Simulation summary

| Compound | Symmetry | System | Theory | Remark | Result |
|---|---|---|---|---|---|
| Si2H6 adsorbed on Rh(111) precovered with 1.3 acac per nm² | - | 1.57 nm² cell, acac: acetylacetonate | rev-vdW-DF2 | an adsorbed state may be short-lived; only a state on top of the layer, and a chemisorbed one may have been missed; it may split as it lands | longest intra-adsorbate Si-H bond length 1.50 angstrom; Si–Si bond length in the adsorbate 2.35 angstrom |
| Ni5Al3 | Cmmm | Ni on Al's site, the 4j Al site, with the a axis shorter than b | DFT-r2SCAN | - | Ω_rel (supercell size: 192 sites) -2.9 Å3; nearest defect atom–Ni distance 2.47 angstrom; displacement of the Ni defect atom from its site center 0.13 angstrom; Q_Bader(Ni), defect atom -0.21 e |
| corundum (aluminum(III) oxide) | - | aluminum-site palladium, net magnetization 1 μB (q = 0), 2 μB (q = -1) | DD-r²SCAN | such values missed their lab check | vertical luminescence energy for conduction-band electron capture, initial defect charge 0 4.32 eV; optical ionization energy (vertical) for electron detrapping from charge -1 7.40 eV; photon energy of vertical emission on hole capture at charge -1, if radiative 2.75 eV; vertical photoionisation energy for hole release from charge state 0 5.82 eV |
| amorphous InGaZnO4 (cooled at 3 K/ps) | - | O atom (of a hydroxyl; neighbours Zn at 2.02 Å (which has 4 O), Ga at 2.16 Å (5 O), In at 2.32 Å (6 O); H at 0.991 Å; 0.99 Å from the defect) at interstitial H (charge +1; as a hydroxyl; nearest metals Zn at 2.4 Å, Zn at 2.5 Å, In at 2.6 Å, Ga at 2.9 Å and In at 3.0 Å) | LAK on r²SCAN geometries | such values missed their lab check; a learned potential made the glass; includes a lasting rearrangement of the glass | ¹⁷O NMR quadrupolar coupling parameter C_Q -4.70 MHz; asymmetry ηQ of the quadrupole coupling tensor 0.65 |
| Na–Si pair (neutral atoms, isolated) | - | state: lowest found, ratio: interaction energy / unscreened nuclear repulsion energy | scalar-relativistic r²SCAN | not checked against measurements | Coulomb screening function at an internuclear distance of 1.4 Å 0.00602; Coulomb screening function at an internuclear distance of 1.5 Å 0.00467; Coulomb screening function at an internuclear distance of 1.6 Å 0.00351; Coulomb screening function at an internuclear distance of 1.8 Å 0.00157; Coulomb screening function at an internuclear distance of 2 Å 0.000120; Coulomb screening function at an internuclear distance of 2.2 Å -0.000868 |
| Si₀.₅Ge₀.₅(100)-(2×1):H (one H bonded to each dimer atom) | - | band of the antisymmetric deformation of CH3 bonded to N (11 modes per cell) at the reacting site after the step Si-H* + Hf(NMe2)4 → Si-Hf(NMe2)3* + HNMe2, A_cell = 1.2 nm² | r²SCAN+rVV10 | not checked against measurements; this method's intensities are noisy on Si and Ge, and weak ones by twofold or more; one random arrangement of the alloy; the product may have lower forms | IR intensity per cell with the field normal to the surface 20 km/mol |
| Nb-doped 2H-WS₂ (P63/mmc, 12.5% of W sites substituted, 2.3×10²¹ cm⁻³) | - | neutral dopants periodically arranged in the layered bulk, cell fixed to the undoped r2SCAN+rVV10 one, spin-orbit interaction omitted | r²SCAN on r²SCAN+rVV10 geometries | the same calculation in HSE06 missed its lab check | theoretical ΔEg on doping (host-like band edges) -0.119 eV |
| Fe–Zr pair (neutral atoms, isolated) | - | spin treatment: unrestricted, state: lowest found | scalar-relativistic MP2 | unlike r2SCAN's | number of spin-up minus spin-down electrons with the atoms 1.4 Å apart 2 |
| alpha-quartz SiO2 | P3221 | Al on Si's site next to N on O's site, charge 0, spin 1, about C1 symmetry, nucleus: Si with 3 O at 1.59 Å and 1 N at 1.77 Å, 1.77 Å from the atom with the most spin | DFT-HSE06 | the isotropic part lacks core polarization | smallest-magnitude principal value of the ²⁹Si hyperfine tensor 25.6 MHz; ²⁹Si principal hyperfine coupling constant (intermediate in magnitude) 28.0 MHz; silicon-29 hyperfine interaction along the principal axis of strongest coupling 28.3 MHz |
| *CH₂NC(CH₂)N → *CH₂CN + *CH₂N on the Si-terminated (111) facet of NiSi₂ | - | - | r²SCAN+rVV10//rev-vdW-DF2 | the same calculation in rev-vdW-DF2 missed its lab check | activation energy from the adsorbed reactant 0.77 eV |
| amorphous In-Ga-Zn oxide (In:Ga:Zn = 2:1:3) | - | In atom (neighbours O at 2.06, 2.10, 2.15, 2.18 and 2.21 Å; nearest metal Zn at 3.07 Å; 4.63 Å from the defect) at an O vacancy holding one H (charge 0; as H on metal; the missing O was bonded to 2 In and 2 Zn; nearest metals Zn at 1.9 Å, In at 2.0 Å, Zn at 2.0 Å, In at 2.5 Å and In at 3.5 Å) | LAK on r²SCAN geometries | a learned potential made the glass; it may ionize in a larger cell; this form is never the stable one in HSE06 | s-projected atomic spin population (PAW sphere) 0.003 electrons; p spin population ρp inside the atom's PAW sphere -0.001 electrons; local d spin magnetization in the PAW sphere 0.000 electrons |
| 4H-carborundum | - | carbon-site nitrogen neighboring carbon-site fluorine, 4H polytype, charge -1, spin 1/2, on the hexagonal site of C and the quasi-cubic site of C, about C1 symmetry, nucleus: Si with 3 C at 1.88 to 1.96 Å and 1 F at 2.01 Å, with the most spin | DFT-HSE06 | - | integrated spin magnetization in the atom's Voronoi volume 0.251 electrons; s-projected spin magnetization within the atom's PAW sphere 0.039 electrons; p contribution to the site's PAW-sphere spin magnetisation 0.082 electrons; d-projected spin magnetization within the atom's PAW sphere 0.009 electrons |